Task: estimate the RPBE at r2SCAN's lattice result for Mn_Ga-F_N in wurtzite gallium nitride (charge state +1, Cs symmetry).
Answer: average distance between the defect F atom and 3 neighboring Ga atoms 2.154 Å